{"compound": "orthorhombic ordered Ga2S2Te0.75Se0.25", "space_group": "Pmm2, no. 25", "method": "DFT (PBEsol)", "energy of mixing from Ga2S2Te and Ga2S2Se in the I41md structure [meV/atom]": 1.492}